Ti₄Nb₃Pd (Pmmm), neutral missing niobium atom (V_{Nb}) (site 2 of 2), relative to the pure elements, supercell of 32 atoms by PBEsol → E_f 1.73 eV